ZnHfN2 (space group P3m1), C_{N} (6-fold site), 1 in every 18 substituted
functional: r2SCAN+D3(BJ)
remark: doubtful: the moment doesn't fit the electron count, so bands are partly filled on this k-mesh
total magnetic moment per cell: 0.852 μB
largest local spin magnetic moment μ_spin: 0.204 μB

orthorhombic ruthenium diboride, Si_{Ru}, 6.25% Si doping
functional: EV93
mean density of states in a window of roughly ±0.4 eV centred on EF: 0.261 states/eV per atom

Cu2SiS2Se (010) (space group Imm2), film thickness 16.5 Å
functional: hybrid DFT (HSE06)
electron affinity (EA): 3.84 eV

MnCo2Fe3 (space group P-3m1)
functional: DFT (LDA)
ΔHf: 0.10 eV atom⁻¹

LaTaO4 (space group Cmc21)
functional: mBEEF
theoretical maximum gap around the Fermi energy: 3.855 eV
theoretical energy gap between occupied and unoccupied states: 3.855 eV

HgTlCl (100) (space group P4/nmm), film thickness 10.9 Å
functional: HSE12
theoretical energy gap: 1.43 eV

Mg2NiS2O2 (space group Cmmm)
functional: DFT (r2SCAN)
theoretical energy gap: 0.00 eV

Rh5Ge7 (space group I4mm), neutral Ge vacancy (site 3 of 3), 36-atom cell, Ge-rich
functional: DFT-PBEsol
defect formation energy: 2.20 eV

TaNb8 (100) (space group I4/mmm), film thickness 14.7 Å
functional: DFT (LDA)
mean density of states in a window of roughly ±0.2 eV centred on EF: 1.180 states/eV per atom

Ta6WC7 (space group C2/m)
functional: DFT (r2SCAN)
mean density of states in a window of roughly ±0.4 eV centred on EF: 0.334 states/eV per atom

MnCo5 (101) (space group P4/mmm), film thickness 9.5 Å
functional: DFT-PBEsol
remark: doubtful
work function: 4.59 eV

ZrNiAuAl (space group P-3m1), (10-10) surface, 3.7 Å film
functional: DFT (r2SCAN)
theoretical energy gap: 0.00 eV